Computed values

## neutral C atom interacting with a neutral Fe atom in vacuum, positive sign corresponds to δ+ on Fe, lowest electronic state obtained
scalar-relativistic r²SCAN results
electric dipole moment μ(r = 0.1 Å): -0.52 D
electric dipole moment μ(r = 0.125 Å): -0.53 D
electric dipole moment μ(r = 0.15 Å): -0.42 D
electric dipole moment μ(r = 0.2 Å): -0.18 D
electric dipole moment μ(r = 0.25 Å): -3.04 D
electric dipole moment μ(r = 0.3 Å): -3.27 D

## gaseous Ti(C14H24N)(C7H7) (C14H24N has SMILES Cc1c(C(C)(C)C)[n-]c(C(C)(C)C)c1C, C7H7 has SMILES C1=CC=C[CH-]C=C1), from the crystal with space group P212121, 4 formula units per primitive cell, hypothetical packing copied from the Zr analogue
rev-vdW-DF2 results
permanent dipole moment: 2.75 D
average titanium–nitrogen bond length: 2.189 Å
average titanium–carbon bond length: 2.263 Å

## neutral Ni atom interacting with a neutral Nb atom in vacuum, positive sign corresponds to δ+ on Nb, lowest electronic state obtained
scalar-relativistic r²SCAN results
electric dipole moment μ(r = 1.2 Å): 3.61 D
electric dipole moment μ(r = 1.3 Å): 3.51 D
electric dipole moment μ(r = 1.4 Å): 3.36 D
electric dipole moment μ(r = 1.5 Å): 3.13 D
electric dipole moment μ(r = 1.6 Å): 1.62 D
electric dipole moment μ(r = 1.8 Å): 1.69 D

## gaseous HfClBr3, name: tribromochlorohafnium
ωB97M-V without VV10//ωB97X-D3(BJ) results
permanent dipole moment: 0.11 D

## gaseous In(NEt2)3
PBE0-D3(BJ) results
permanent dipole moment: 0.62 D
ε_HOMO: -5.47 eV
theoretical HOMO-LUMO separation: 5.03 eV
ZPE: 1087.4 kJ/mol
S°(298 K): 673 J/(mol K)
harmonic wavenumber of the strongest infrared band: 2967 cm^-1

## gaseous SnMe3Br, name: bromotrimethyltin
ωB97M-V without VV10//ωB97X-D3(BJ) results
permanent dipole moment: 3.26 D

## gaseous LaHCl2
PBE0-D3(BJ) results
permanent dipole moment: 4.15 D
ε_HOMO: -7.22 eV
theoretical HOMO-LUMO separation: 4.90 eV
ZPE: 15.7 kJ/mol
S°(298 K): 333 J/(mol K)
harmonic wavenumber of the strongest infrared band: 1386 cm^-1

## gaseous TeOF2, name: difluorooxotellurium
ωB97M-V without VV10//ωB97X-D3(BJ) results
permanent dipole moment: 4.06 D

## gaseous TaOF3
PBE0-D3(BJ) results
permanent dipole moment: 1.81 D
ε_HOMO: -10.31 eV
theoretical HOMO-LUMO separation: 8.76 eV
ZPE: 25.2 kJ/mol
S°(298 K): 327 J/(mol K)
harmonic wavenumber of the strongest infrared band: 699 cm^-1

## gaseous Zn(nacnac)2, nacnac: N,N'-dimethyl-2,4-pentanediiminato
PBE0-D3(BJ) results
permanent dipole moment: 0.00 D
ε_HOMO: -5.04 eV
theoretical HOMO-LUMO separation: 4.67 eV
ZPE: 1016.4 kJ/mol
S°(298 K): 662 J/(mol K)
harmonic wavenumber of the strongest infrared band: 1555 cm^-1

## gaseous RuOF2, name: difluorooxoruthenium
ωB97M-V without VV10//ωB97X-D3(BJ) results
permanent dipole moment: 2.05 D

## neutral Sc atom interacting with a neutral In atom in vacuum, positive sign corresponds to δ+ on In, lowest electronic state obtained
scalar-relativistic r²SCAN results
electric dipole moment μ(r = 2.2 Å): -2.99 D
electric dipole moment μ(r = 2.4 Å): -1.18 D
electric dipole moment μ(r = 2.6 Å): -1.16 D

## gaseous Me2S2, name: dimethyl disulfide
ωB97M-V without VV10//ωB97X-D3(BJ) results
permanent dipole moment: 1.98 D

## gaseous V(NMe2)3, name: tris(dimethylamido)vanadium
ωB97M-V without VV10//ωB97X-D3(BJ) results
permanent dipole moment: 0.69 D

## gaseous BMe3(thf), thf: tetrahydrofuran
PBE0-D3(BJ) results
permanent dipole moment: 4.73 D
ε_HOMO: -7.28 eV
theoretical HOMO-LUMO separation: 6.90 eV
ZPE: 615.7 kJ/mol
S°(298 K): 432 J/(mol K)
harmonic wavenumber of the strongest infrared band: 3086 cm^-1

## gaseous MoF3(OH)2
PBE0-D3(BJ) results
permanent dipole moment: 2.28 D
ε_HOMO: -7.45 eV
theoretical HOMO-LUMO separation: 3.36 eV
ZPE: 91.8 kJ/mol
S°(298 K): 371 J/(mol K)
harmonic wavenumber of the strongest infrared band: 730 cm^-1

## gaseous CH3CH2NHCH3
PBE0-D3(BJ) results
total dipole moment: 0.91 D
ε_HOMO: -6.39 eV
theoretical HOMO/LUMO gap, ΔE(H-L): 6.26 eV
zero-point energy: 317.8 kJ/mol
S°(298 K): 308 J/(mol K)

## neutral Al atom interacting with a neutral Ca atom in vacuum, positive sign corresponds to δ+ on Ca, lowest electronic state obtained
scalar-relativistic r²SCAN results
electric dipole moment μ(r = 0.45 Å): 1.84 D
electric dipole moment μ(r = 0.5 Å): 2.04 D
electric dipole moment μ(r = 0.6 Å): 2.67 D
electric dipole moment μ(r = 0.7 Å): 3.06 D
electric dipole moment μ(r = 0.8 Å): 2.94 D
electric dipole moment μ(r = 0.9 Å): 4.36 D

## gaseous AuMe(NMe3)
PBE0-D3(BJ) results
permanent dipole moment: 5.24 D
ε_HOMO: -6.21 eV
theoretical HOMO-LUMO separation: 5.83 eV
ZPE: 417.6 kJ/mol
S°(298 K): 396 J/(mol K)
harmonic wavenumber of the strongest infrared band: 3006 cm^-1

## neutral Mo atom interacting with a neutral Sb atom in vacuum, positive sign corresponds to δ+ on Sb, lowest electronic state obtained
scalar-relativistic r²SCAN results
electric dipole moment μ(r = 0.8 Å): -0.40 D
electric dipole moment μ(r = 0.9 Å): -0.48 D
electric dipole moment μ(r = 1 Å): -0.40 D
electric dipole moment μ(r = 1.1 Å): -0.11 D
electric dipole moment μ(r = 1.2 Å): -0.05 D
electric dipole moment μ(r = 1.3 Å): -0.28 D

## gaseous WO2HCl
PBE0-D3(BJ) results
permanent dipole moment: 2.20 D
ε_HOMO: -9.66 eV
theoretical HOMO-LUMO separation: 6.26 eV
ZPE: 39.6 kJ/mol
S°(298 K): 321 J/(mol K)
harmonic wavenumber of the strongest infrared band: 1031 cm^-1

## gaseous WOCl4, name: tetrachlorooxotungsten
ωB97M-V without VV10//ωB97X-D3(BJ) results
permanent dipole moment: 0.49 D

## gaseous TaF3Cl2, name: dichlorotrifluorotantalum
ωB97M-V without VV10//ωB97X-D3(BJ) results
permanent dipole moment: 0.62 D

## gaseous SiCl(OSiH3), name: chloro(siloxo)silicon
ωB97M-V without VV10//ωB97X-D3(BJ) results
permanent dipole moment: 1.02 D

## gaseous Ga(C9H21Sb)(tBu)3 (C9H21Sb has SMILES C[CH](C)[Sb]([CH](C)C)[CH](C)C), from the crystal with space group P21/c, 4 formula units per primitive cell
rev-vdW-DF2 results
permanent dipole moment: 4.44 D
average gallium–carbon bond length: 2.059 Å
average gallium–antimony bond length: 2.962 Å

## gaseous Al(MeCp)(CH3)2
ωB97X-D3(BJ) results
total dipole moment: 1.22 D

## neutral Be atom interacting with a neutral I atom in vacuum, positive sign corresponds to δ+ on I, lowest electronic state obtained
scalar-relativistic r²SCAN results
electric dipole moment μ(r = 1.6 Å): 1.54 D
electric dipole moment μ(r = 1.8 Å): 0.96 D
electric dipole moment μ(r = 2 Å): 0.21 D

## gaseous [BCl2(SMe)]2
PBE0-D3(BJ) results
permanent dipole moment: 1.82 D
ε_HOMO: -8.15 eV
theoretical HOMO-LUMO separation: 7.22 eV
ZPE: 245.9 kJ/mol
S°(298 K): 485 J/(mol K)
harmonic wavenumber of the strongest infrared band: 718 cm^-1

## gaseous InMe2(iPr), name: isopropyldimethylindium
ωB97M-V without VV10//ωB97X-D3(BJ) results
permanent dipole moment: 0.22 D

## an isolated pair of neutral Cl and V atoms, lowest electronic state found, positive if the V end is positive
scalar-relativistic r²SCAN results
electric dipole moment μ(r = 0.2 Å): -3.08 D
electric dipole moment μ(r = 0.25 Å): -1.53 D
electric dipole moment μ(r = 0.3 Å): -2.11 D
electric dipole moment μ(r = 0.35 Å): -2.09 D
electric dipole moment μ(r = 0.4 Å): 0.37 D
electric dipole moment μ(r = 0.45 Å): 4.43 D

## neutral Mo atom interacting with a neutral Tc atom in vacuum, positive sign corresponds to δ+ on Tc, lowest electronic state obtained
scalar-relativistic r²SCAN results
electric dipole moment μ(r = 1.3 Å): -0.36 D
electric dipole moment μ(r = 1.4 Å): -0.37 D
electric dipole moment μ(r = 1.5 Å): -0.41 D
electric dipole moment μ(r = 1.6 Å): -0.27 D
electric dipole moment μ(r = 1.8 Å): -0.31 D
electric dipole moment μ(r = 2 Å): -0.44 D

## gaseous GaH3(py), py: pyridine
PBE0-D3(BJ) results
permanent dipole moment: 6.55 D
ε_HOMO: -7.21 eV
theoretical HOMO-LUMO separation: 5.27 eV
ZPE: 293.0 kJ/mol
S°(298 K): 368 J/(mol K)
harmonic wavenumber of the strongest infrared band: 1909 cm^-1